DFT results

* Cd₃HgSeS₃ [No. 38]: HSE03 theoretical bandgap energy 1.08 eV